Computed values

| Crystal | Theory | Remark | Result |
|---|---|---|---|
| F-43m CuCl (110) on F-43m BeSe (110) | r²SCAN+rVV10 with HSE06 band edges | this method missed its lab check | valence offset (film less substrate) -0.04 eV; conduction offset (film less substrate) -1.02 eV |
| P-3m1 CaMg₂Sb₂ (0001)/P-3m1 AgScSe₂ (10-12) junction | r²SCAN+rVV10 | - | work of separation 0.99 J/m²; shortest distance across 2.56 Å; interface dipole -1.03 eV |
| Amm2 KNbO₃ (010)/Fm-3m HfO₂ (110) junction | r²SCAN+rVV10 | - | work of separation 1.75 J/m²; shortest distance across 1.92 Å; interface dipole 0.29 eV |
| Pmmn Cu₃Sn (100)/Pm-3m TbMg (111) junction | r²SCAN+rVV10 | - | work of separation 2.27 J/m²; shortest distance across 2.66 Å; contact potential 1.96 eV |
| I-42d ZnGeAs₂ (100) on P-4m2 AlInP₂ (001) [zincblende (100)], fit 3 | DFT-HSE06 | not checked against measurements | valence offset (film less substrate) 0.72 eV; conduction offset (film less substrate) -0.42 eV |
| Fd-3m TiW(100) [bcc (100)] on P-3m1 HfS2(0001) | r²SCAN+rVV10 | - | shortest distance across 2.30 Å; interface dipole -1.17 eV |
| I-42d ZnGeAs2(100) on I-42d ZnSnP2(100), fit 2 | DFT-HSE06 | not checked against measurements | valence offset (film less substrate) 0.41 eV; conduction offset (film less substrate) -0.26 eV |
| Ni₃B/Si (110) Schottky junction | DFT-r2SCAN | - | interface energy -0.04 J/m² |